interstitial H near the interface of amorphous Y2O3 on amorphous SiO2, 5.6 Å into the amorphous Y2O3 from interface 2, bonded to 1 O + 1 Y at charge +1, bonded to 4 Y at charge -2; r2SCAN (remark: one site in one model; a metastable level in HSE06; the H stays a proton, with its electrons on the stack's own atoms; the same calculation in HSE06 missed its lab check); (+1/0) charge transition level above the VBM of amorphous Y2O3: 3.08 eV